## AlB$_{3}$CoHO$_{8}$ [Fmm2, orthorhombic]
DFT-r2SCAN results
magnetic moment per atom: 0.00 μB/atom

## AuSTeY [P3m1, trigonal]
DFT-HSE06 results
calculated smallest direct band-gap energy E$_{g}$,dir: 1.88 eV
calculated band gap including spin-orbit coupling: 1.52 eV